Simulation summary

1. near-interfacial V_O in an amorphous ZrO2/Al2O3 bilayer, both layers amorphous, interface 2, depth 5.2 Å into a-Al2O3, 3 aluminum neighbors: DFT-r2SCAN (remark: one site in one model; a metastable level in HSE06; the same calculation in HSE06 missed its lab check) ε(+1/0) − E_VBM, a-ZrO2 2.79 eV